Simulation summary

HSE06-D3(BJ)//r²SCAN+rVV10 gives the reaction Hf(CH3)* + 3 F* → HfF3(CH3)(g) at the added Hf atom (originally bonded to 6 F) on HfF4(100) with an extra HfF4 formula unit (1.52 nm² cell) (remark: not checked against measurements) an energy cost of releasing the etch product from the surface into the gas phase of 1.63 eV.
RPBE//rev-vdW-DF2 gives the reaction Mo((CH3)3CN)2(N(CH3)2)2* → Mo((CH3)3CN)2(CH3NCH2)(N(CH3)2)* + H* on Mo(110) precovered with 11.4 Si per nm² (1.75 nm² cell) (remark: the barrier may be too high, as the path starts above the reactants' lowest state) a transition-state energy referenced to the vapor-phase reactant of 2.11 eV and a transition-state destabilization relative to the clean surface, both energies referenced to the gas (positive = less stable) of 2.06 eV.
B2GP-PLYP-D3(BJ)//ωB97X-D3(BJ) predicts that the gas-phase dissociative electron attachment e⁻ + InCl2(NMe2) → InCl2 + NMe2⁻ (remark: not checked against measurements) has a thermochemical threshold at 0 K of 1.94 eV.
HSE06 hybrid DFT gives Cu in an interstitial position (Cu_i) in monoclinic zirconium(IV) oxide (in the lowest form on its migration path) (remark: not checked against measurements) a relaxation volume for q = +1, EF at the VBM of 6.3 Å^3 and a relaxation volume ΔV_rel of the +1 charge state, Fermi energy at the conduction band edge of 5.7 Å^3.
r²SCAN+rVV10 predicts that SiMe2(NMe2)2 adsorbed on α-quartz SiO2(0001) with 9.7 geminal silanols per nm² (coverage 0.70 per nm², intact) (remark: this method missed its lab check) has an adsorption energy E_ads (negative = exothermic) of -0.78 eV.
DD-PBE0 on HSE06 geometries predicts that Co in an interstitial position (Co_i) in baddeleyite-type hafnium(IV) oxide (charge +1, spin 1, about Ci symmetry, nucleus: Hf with 7 O at 2.08 to 2.26 Å and 1 Co at 2.48 Å, 2.48 Å from the atom with the most spin, mean of 2 alike) (remark: hardly checked against measurements for such a metal; the isotropic part lacks core polarization) has an isotropic hyperfine coupling constant of ¹⁷⁷Hf of -6.10 MHz and a ¹⁷⁷Hf anisotropic hyperfine parameter b (A∥ = a + 2b) of -0.48 MHz.
r²SCAN+rVV10 gives a Ti atom (in I3Ti; bonded to 3 I, and to 3 Ru of the surface) of reacted TiI4 (split into I3Ti (on Ru) and I (on Ru)) on bare Ru(0001) slab (coverage 0.99 per nm²) (remark: other products may be lower) a shortest Ti–I bond length of 2.87 Å, a longest Ti–I bond of 3.08 Å, a minimum Ti–Ru bond distance to the substrate of 2.38 Å, a d_max(Ti–Ru_surf) of 2.44 Å and a height relative to the topmost heavy atom of the surface before adsorption of 1.8 Å.
ωB97M-V/SMD//B3LYP-D4 with no outer waters gives the dication [In(NCS)(H2O)5]²⁺ in water (octahedral, singlet, ligand bound by 1 N; ligand, in any protonation state: thiocyanate) an energy of the highest occupied molecular orbital of -9.155 eV, a lowest virtual orbital energy εL (possibly a diffuse state) of -0.059 eV, a continuum-model energy of solvation of -1052.6 kJ mol⁻¹ and a dipole moment in the center-of-mass frame of 23.83 D.
DD-r²SCAN predicts that the Si-H pair (Si_C–H_i) in cubic diamond (carbon) (in its lowest form at each charge) has a lowest diagonal component of the elastic dipole tensor in its principal axes, for charge state +1 and a Fermi level at the valence band edge (positive if it swells the crystal) of 30.9 eV, a middle principal elastic dipole moment at charge +1, Fermi level at VBM (sign convention: positive expands the crystal) of 31.5 eV and a largest eigenvalue of the defect force-dipole tensor at charge +1, with the Fermi level at the valence band edge (positive when the defect expands the lattice) of 51.5 eV.
r²SCAN+rVV10 gives B substituting for Al at the 180° domain wall on (11-20) in wurtzite AlN (the armchair inversion boundary, charge 0, one defect per 107 Å² of wall, wall moving held flat) (remark: not checked against measurements) an activation energy for the domain wall to step through the defect (easier direction) of 2.007 eV, an activation energy for the domain wall to step through the defect (harder direction) of 2.007 eV, an overall energy barrier for the domain wall to pass the defect, easier direction of 2.254 eV, an overall energy barrier for the domain wall to pass the defect, harder direction of 2.254 eV and a clean-wall barrier for an equal wall area of 2.042 eV.
rev-vdW-DF2//r²SCAN+rVV10 gives MoO2Cl2 adsorbed on a full inhibitor layer of methanesulfonic acid (bound by MeSO3H + NH2* → CH3SO3* + NH3; 3.4 per nm²) on amorphous Si3N4 with 4.3 NH2 and 4.3 NH per nm² (1.16 nm² cell) (remark: not checked against measurements; one patch of a glass that a learned potential made; the slab has a lower form) a molecular ΔE_ads (negative for binding) of -0.58 eV.
optB88-vdW//rev-vdW-DF2 predicts that the reaction cyclo[CH(CH3)CH2CH2CH2CH2]* → cyclo[C(CH3)CH2CH2CH2CH2]* + H* on Ir(211) (remark: the same calculation in rev-vdW-DF2 missed its lab check) has an activation energy (Ea) relative to the adsorbed reactant state of 0.50 eV and a transition-state energy referenced to the vapor-phase reactant of -0.45 eV.
B2GP-PLYP-D3(BJ)//ωB97X-D3(BJ) predicts that gaseous RuF5⁻ (quintet, anion of: ruthenium pentafluoride) (remark: a ground state's spin is unsure) has a triplet energy relative to the quintet (without ZPE) of 0.18 eV.
HSE06 on r²SCAN geometries gives an O atom (bonded to 2 In and 1 Ga; 1.73 Å from the defect) at interstitial H (charge +1; as a hydroxyl; nearest metals Zn at 2.5 Å, In at 2.5 Å, In at 2.6 Å, Ga at 2.7 Å and In at 3.1 Å) in amorphous multicomponent oxide with In, Ga and Zn cations in a mole ratio of 2:1:1 (remark: such values missed their lab check; a learned potential made the glass) a C_Q(¹⁷O) of 4.70 MHz.
DD-RSH-CAM gives a Mn-for-Ga substitution (Mn_Ga) in CuAu-ordered Ga0.5Al0.5As in P-4m2 (an ordered alloy) (remark: may be too deep; less sure for a partly filled d or f shell; this method missed its lab check) an acceptor level (0/-1) above Ev of 0.31 eV and an acceptor level (0/-1) below Ec of 1.73 eV.
PBE0-D3(BJ)//ωB97X-D3(BJ) predicts that the gas-phase dissociative ionization e⁻ + Si(SiH3)F3 → SiF3⁺ + SiH3 + 2 e⁻ (remark: not checked against measurements) has a thermochemical threshold at 0 K of 12.66 eV.